DFT results

Pb₂Zn₃SeTe₄ [Immm] by r2SCAN -> formation enthalpy -0.31 eV atom⁻¹